DFT results

Formula & Symmetry & Case & Functional & Remark & Equilibrium E$_{a}$ for Co-vacancy-assisted diffusion from the ground-state site, Co-rich [eV] & Activation energy for Si-vacancy-mediated diffusion at equilibrium under Co-rich conditions, referenced to the most stable site [eV] & Activation energy for Co-vacancy-mediated diffusion at equilibrium under Si-rich conditions, referenced to the most stable site [eV] & Equilibrium E$_{a}$ for Si-vacancy-assisted diffusion from the ground-state site, Si-rich [eV] \\
\hline
CoSi2 & Fm-3m & dissolved Ir, rich limits set by the pure elements or spontaneous vacancies, ignoring other compounds & PBEsol on r2SCAN geometries & the same calculation in r2SCAN missed its lab check; this route is in doubt & 5.65 & 4.19 & 2.95 & 6.70 \\